Simulation summary

compound & system & functional & remark & result \\
\hline
free-standing (001) slab of antipolar orthorhombic (Pbca) ZrO$_2$ with 6 cation layers & indices referred to a 10.1 × 5.3 × 5.1 Å cell, clean surfaces, 2 La substituting for Zr and 1 O vacancy per 53 Å² surface cell, dopants in the second cation layer from the surface & one-shot HSE06 on r²SCAN+rVV10 orbitals and geometries & not checked against measurements & solution energy (hexagonal La$_2$O$_3$ consumed, monoclinic ZrO$_2$ formed) -0.454 eV per La \\
free-standing (001) slab of antipolar orthorhombic (Pbca) Hf$_{0.5}$Zr$_{0.5}$O$_2$ with 6 cation layers & indices on a 10.0×5.2×5.1 Å cell, alternating Hf and Zr planes, no adsorbates, 2 La substituting Hf plus 1 O vacancy per 53 Å² supercell, dopants in the mid-film layers & one-shot HSE06 on r²SCAN+rVV10 orbitals and geometries & not checked against measurements; the doped film is only metastable & solution energy (hexagonal La$_2$O$_3$ consumed, monoclinic HfO$_2$ formed) 0.350 eV per La \\